compound; system; method; remark; difference in mean electrostatic potential at the atomic sites (upper layer minus lower) [mV]
2L SnSe₂ with antiparallel AbC-AcB stacking order; at -4% biaxial strain, sites lettered from the bottom, anions in capitals; HSE06 on r2SCAN+rVV10 geometries; not checked against measurements; 7.4
a bilayer of α-In2Se3 (fourfold side down) on α-In2Se3 (fourfold side up) in AcBbA BcCaB stacking; at +1% biaxial strain, sites lettered from the bottom, anions in capitals; rev-vdW-DF2 with spin-orbit coupling; "not checked against measurements; a layer's own planes slip at some shifts, so it may keep its form only by symmetry"; -6.6
2L HfS₂ with antiparallel AbC-AcB stacking order; sites lettered from the bottom, anions in capitals; HSE06 on r2SCAN+rVV10 geometries; not checked against measurements; 18.2
rhombohedral-stacked bilayer BN (Ab Bc from bottom to top); at +2% biaxial strain, sites lettered from the bottom, anions in capitals; rev-vdW-DF2 with spin-orbit coupling; not checked against measurements; 143.0